DFT results

Calculations on BaSr2La4O9 in R3 with PBEsol yield an energy relative to the composition-weighted average of Ba3La4O9 and Sr3La4O9 in their R3 forms of -1.424 meV atom⁻¹.